Simulation summary

Calculations on Mo(110): cyclo[C(CH2CH3)CH2CH2CH2CHCH]* → cyclo[C(CH2CH3)CH2CH2CHCHCH]* + H* with r2SCAN+rVV10//rev-vdW-DF2 (remark: not checked against measurements) yield a ΔE_rxn (species adsorbed separately) of -0.71 eV. With optB88-vdW//rev-vdW-DF2, we obtain for *CH3CHC → *CH2CHC + *H over Ru(10-11) (remark: not checked against measurements) a ΔE_rxn (species adsorbed separately) of -0.29 eV. With RPBE//r2SCAN+rVV10, we obtain for the reaction O-Hf(NEt2)3* → O-Hf(NEt2)(NEtCHMe)* + HNEt2 (hydrogen transfer between ligands; following O-H* + Hf(NEt2)4 → O-Hf(NEt2)3* + HNEt2; the grafted Hf is bonded to one O and one OH of the surface) on α-cristobalite SiO2(101) with 4.9 Q3 silanols (single Si-OH) per nm² (1.63 nm² cell) (remark: not checked against measurements) a reaction energy to infinitely separated products (best site among those sampled) of 0.91 eV.